{"compound": "CsMgBiBr6", "space_group": "P312", "method": "hybrid DFT (HSE06)", "volume per atom [A^3/atom]": 41.1}